Simulation summary

cubic perovskite CsHgCl$_{3}$ by PET-OMAD-S (machine-learned potential) → formation energy -1.2 eV/atom